Computed values

Crystal & Space group & Case & Functional & Remark & Result \\
\hline
layer of Cl adatoms on the Mo/N-terminated β-Mo2N(001) surface & - & periodic surface cell of 1.08 square nanometres & RPBE//rev-vdW-DF2 & not checked against measurements & mean formation energy per adsorbate (0.9 per nm², against Cl2(g)) -2.37 eV; mean formation energy per adsorbate (3.7 per nm², against Cl2(g)) -2.34 eV; mean formation energy per adsorbate (5.6 per nm², against Cl2(g)) -2.31 eV; mean formation energy per adsorbate (6.5 per nm², against Cl2(g)) -2.17 eV; mean formation energy per adsorbate (7.4 per nm², against Cl2(g)) -2.03 eV; mean formation energy per adsorbate (9.3 per nm², against Cl2(g)) -1.81 eV \\
hydrogen adatom on copper (100) & - & - & transition-state theory on r2SCAN+rVV10 & this method missed its lab check on barriers & rate per path of hopping in the easiest direction (25 °C) 1e+10 s⁻¹; rate per path of hopping in the easiest direction (100 °C) 3.9e+10 s⁻¹ \\
gaseous WOS2 & - & name: oxodisulfidotungsten & ωB97M-V without VV10//ωB97X-D3(BJ) & not checked against measurements & mean static electronic polarizability 12.9 Å³ \\
5-layer stack of MoS2 in AbA CaC AcA CaC AcA stacking & - & atomic planes listed from the bottom, A/B/C for anions and a/b/c for cations & rev-vdW-DF2 with spin-orbit coupling & not checked against measurements & conduction band minimum relative to the vacuum above (at 0.53 of the way from Γ to K) -4.610 eV; share of the conduction band minimum on layer 1 from the bottom 5 %; share of the conduction band minimum on layer 2 from the bottom 23 %; share of the conduction band minimum on layer 3 from the bottom 31 %; share of the conduction band minimum on layer 4 from the bottom 31 %; share of the conduction band minimum on layer 5 from the bottom 10 % \\
gaseous MgI(OH) & - & name: hydroxoiodomagnesium & ωB97X-D3(BJ) & - & Hirshfeld charge on the Mg atom 0.68 e; Hirshfeld charge on the I atom -0.29 e; Hirshfeld charge on the hydroxo ligand -0.38 e \\
bare RuAl(110) & - & surface Ru atom (bonded to 6 Al and 4 Ru, and to S of the adsorbate; 0.2 Å above the adsorbate-free surface's top heavy atom) beside intact adsorbed thiophene, coverage 1.00 per nm² & r2SCAN+rVV10 & at best metastable, as a reacted form is lower & shortest bond length Ru-Al 2.54 Å; longest bond length Ru-Al 2.72 Å; shortest bond length Ru-Ru 2.93 Å; longest bond length Ru-Ru 3.09 Å; bond length Ru-S (to the adsorbate) 2.34 Å \\
Cl at an interstitial site in amorphous In-Zn oxide (In:Zn = 1:5 at. ratio) & - & charge -1, as a chloride ion, with Cl bonded to Zn at 2.38 Å, Zn at 2.44 Å, Zn at 2.66 Å & r²SCAN & a learned potential made the glass & highest harmonic wavenumber of the defect's atoms, with the host held 268 cm-1; Bader charge of that Cl -0.69 e \\
fcc Al Σ13(431)/[-111] STGB & - & - & LAK + Landauer transport & the same calculation in r2SCAN missed its lab check & specific resistance 0.383 fΩ m²; mean electron reflection probability 34.2 %; Landauer conductance per area 0.8928 ×10¹⁵ S/m² \\
P21/c monoclinic Hf0.5Zr0.5O2 with 6.25% Y and 6.25% Sc cation-site substitution and 3.12% compensating O-site vacancies & - & fully relaxed, single Hf14Zr14Y2Sc2O62 SQS & r2SCAN+rVV10 & - & density 7.436 g/cm³; effective polar phonon frequency 344 cm-1 \\
unsupported (011) nanosheet comprising 8 cationic layers of m-Hf0.5Zr0.5O2 (P21/c) & - & Hf/Zr/Hf/Zr plane sequence, 2 O replaced per side per 38 Å² cell, with 2 F for every O removed & one-shot HSE06 on r2SCAN+rVV10 orbitals and geometries & not checked against measurements; the k-mesh can miss a band edge & electron affinity (from the bulk band edge, mean of both faces) 4.94 eV \\
CoCl2 (bulk) & R-3m & etch reaction CoCl2(s) + DME(g) → CoCl2(DME)(g) (DME = 1,2-dimethoxyethane) & ωB97M-V//r2SCAN+rVV10 & only r2SCAN+rVV10 has a lab check's verdict & overall reaction energy per atom removed 0.87 eV \\
Sn-substituted GaAs (F-43m, 3.7% Sn occupancy on the Ga site, 8.1×10²⁰ cm⁻³) & - & regularly spaced neutral dopants, constrained to the pristine r2SCAN cell, no SO coupling & LAK on r2SCAN geometries & not checked against measurements; the sampled k-points may miss some valleys & Fermi level above the conduction band edge (undoped host with as many electrons in jellium) 0.617 eV \\
amorphous phase of In-Ga-Zn-O with 2:1:2 cation stoichiometry & - & In atom (bonded to 6 O at 2.14 to 2.37 Å), quenched, defect-free, sample ID 4 & LAK on r2SCAN geometries & such values missed their lab check, which had only other elements; a learned potential made the glass & quadrupole coupling C_Q of ¹¹⁵In 153 MHz \\
zinc-blende GaSb & F-43m & interstitial B & HSE & an unsure finite-size correction; a lower state may be missing; the guest may have taken a host atom's site; spin-orbit coupling matters here, and is left out; this method missed its lab check & transition level above valence band (+1/-1) 0.58 eV; transition level below conduction band (+1/-1) 0.30 eV \\
gas-phase dissociative ionization e⁻ + iPrCpH → C7H9 (SMILES C[CH]C1=CC=CC1) + CH3⁺ + 2 e⁻ & - & parent molecule: 1-isopropylcyclopentadiene & PBE0-D3(BJ)//ωB97X-D3(BJ) & - & thermochemical threshold energy at 0 K 12.68 eV \\
V_N near the Si3N4/GaN interface on the polar faces of GaN & - & 1.4-Å depth in GaN relative to interface 1, (0001) (Ga-polar) GaN face adjoining Si3N4, bonded to 4 Ga atoms & TASK & one site in one model; shallow levels aren't counted & stable charge with the Fermi level at the VBM of GaN 1 e; stable charge with the Fermi level at the CBM of GaN -1 e \\
gaseous GaH3(NMe3) & - & name: trihydrido(trimethylamine)gallium & ωB97M-V//ωB97X-D3(BJ) & - & H 1s share of the orbital emptied by vertical ionization 66 %; Ga 4p share of the orbital emptied by vertical ionization 28 %; root-mean-square radius of the orbital emptied by vertical ionization 1.8 Å \\
amorphous form of InGaZnO4 & - & O atom (bonded to 2 In and 1 Zn; 3.13 Å from the defect) at an O vacancy holding one H (charge -1; as H on metal; the missing O was bonded to 1 Ga and 3 Zn; nearest metals Zn at 1.8 Å, Zn at 1.9 Å, Zn at 2.0 Å, Ga at 3.0 Å and In at 3.3 Å) & HSE06 on r2SCAN geometries & such values missed their lab check; a learned potential made the glass; it may ionize in a larger cell; metals trap two of the electrons, and in HSE06 such forms are almost never as stable as charge +1 & quadrupole coupling C_Q of ¹⁷O 4.51 MHz \\
gas-phase reaction SeMe(SiH3) → SeMe + SiH3 & - & - & PBE0-D3(BJ) & - & Se-Si distance to the leaving ligand in the reactant 2.265 Å; total Wiberg-Mayer bond order to the leaving ligand 1.02; relaxed force constant of the bond that breaks 210 N/m; Bader charge on the leaving ligand in the reactant 0.60 e; electronic dissociation energy to unrelaxed fragments 325 kJ/mol \\
reaction cyclo[CH(CH(CH3)2)CH2CH2CH(CH3)CH2CH2]* → cyclo[C(CH(CH3)2)CH2CH2CH(CH3)CH2CH2]* + H* on Ru(10-11) & - & - & r2SCAN+rVV10//rev-vdW-DF2 & not checked against measurements & reaction energy (each species adsorbed separately) -0.07 eV \\
monoclinic hafnium oxide & P21/c, #14 & La replacing Hf adjacent to a H interstitial, charge +1, spin 1/2, about C1 symmetry, nucleus: Hf with 7 O at 2.02 to 2.28 Å, 3.91 Å from the atom with the most spin & DD-PBE0 on HSE06 geometries & - & net spin on the atom (in its Voronoi cell) 0.005 electrons \\
bare W(110) & - & reaction AlMe3 → C3H8Al* + H* (by C-H scission; AlMe3 = trimethylaluminium) at a full inhibitor layer of (dimethylamino)trimethylsilane (bound by SiMe3(NMe2) → SiC5H14N* + ½ H2; 2.0 per nm²), 1.48 nm² cell, gas at 10 Pa & transition-state theory on r2SCAN+rVV10 & not checked against measurements; from a constrained structure, not a true saddle; other bonds change too; the top may be a constrained point on the way into the layer; with estimated vibrations & Arrhenius activation energy of the reaction from the adsorbed state (250 °C) 0.33 eV; log10 of the prefactor of the reaction from the adsorbed state in s⁻¹ (250 °C) 12.1; log10 of the rate constant of the reaction from the adsorbed state in s⁻¹ (250 °C) 8.9; log10 of the reverse rate constant in s⁻¹ (250 °C) -8.3; log10 of the reaction probability per collision (250 °C) -3.0 \\
zinc-blende AlAs & F-43m & Hf on Al's site & DD-RSH-CAM & a further charge may be stable; this method missed its lab check & highest stable charge 1 e; lowest stable charge 0.00 e \\
HCl adsorbed on Si(111)-(1×1)-Cl with monolayer Cl termination of the top Si atoms & - & adsorbed without dissociation, 0.87/nm² & r2SCAN+rVV10 & - & net Bader charge on the adsorbate -0.01 e; vacuum level shift on adsorption 0.36 eV \\